Simulation summary

Calculations on orthorhombic YCuS2 (No. 19) with r2SCAN yield a powder d_eff of 2.41 pm/V, a maximum SHG coefficient d for parallel pump and harmonic polarizations of 3.30 pm/V and a Miller's delta of 0.008 pm/V. Experiment gives Zn4B6O13 (I-43m) a refractive index of 1.7464 (at 589 nm). With r2SCAN, we obtain for Zn4B6O13 (I-43m) a powder d_eff of 0.72 pm/V, a maximum SHG coefficient d for parallel pump and harmonic polarizations of 0.98 pm/V, an optical refractive index of 1.764 and a Miller's delta of 0.076 pm/V. Calculations on orthorhombic NaY(BH4)4 (No. 20) with r2SCAN yield a powder d_eff of 0.03 pm/V, a maximum SHG coefficient d for parallel pump and harmonic polarizations of 0.04 pm/V and a Miller's delta of 0.013 pm/V. Calculations on tetragonal AgAlGeSe4 (No. 82) with r2SCAN yield a powder d_eff of 33.1 pm/V, a maximum SHG coefficient d for parallel pump and harmonic polarizations of 45.2 pm/V and a Miller's delta of 0.188 pm/V. Calculations on trigonal SrBr2·6H2O (No. 150) with r2SCAN yield a powder d_eff of 0.24 pm/V, a maximum SHG coefficient d for parallel pump and harmonic polarizations of 0.35 pm/V and a Miller's delta of 0.070 pm/V. With r2SCAN, we obtain for triclinic BaCu2SiSe3S (No. 1) a powder d_eff of 17.6 pm/V, a maximum SHG coefficient d for parallel pump and harmonic polarizations of 34.1 pm/V and a Miller's delta of 0.112 pm/V. With r2SCAN, we obtain for orthorhombic Sr2ZnAsP (No. 36) a powder d_eff of 10.6 pm/V, a maximum SHG coefficient d for parallel pump and harmonic polarizations of 22.8 pm/V and a Miller's delta of 0.023 pm/V. With r2SCAN, we obtain for trigonal SrPtTeO6 (No. 149) a powder d_eff of 1.61 pm/V, a maximum SHG coefficient d for parallel pump and harmonic polarizations of 2.34 pm/V and a Miller's delta of 0.056 pm/V. With r2SCAN, we obtain for orthorhombic As2SO6 (No. 18) a powder d_eff of 0.89 pm/V, a maximum SHG coefficient d for parallel pump and harmonic polarizations of 1.22 pm/V and a Miller's delta of 0.076 pm/V. With r2SCAN, we obtain for SrCaMgSbP (Cmc21) a powder d_eff of 7.59 pm/V, a maximum SHG coefficient d for parallel pump and harmonic polarizations of 11.2 pm/V and a Miller's delta of 0.023 pm/V. As measured, GaAs (F-43m) has a refractive index of 3.4 (infrared). Calculations on ZB GaAs with r2SCAN yield a powder d_eff of 94.7 pm/V, a maximum SHG coefficient d for parallel pump and harmonic polarizations of 129 pm/V, an optical refractive index of 3.41 and a Miller's delta of 0.079 pm/V. Calculations on orthorhombic LiSrTa2O6(OH) (No. 40) with r2SCAN yield a powder d_eff of 3.61 pm/V, a maximum SHG coefficient d for parallel pump and harmonic polarizations of 4.50 pm/V and a Miller's delta of 0.128 pm/V.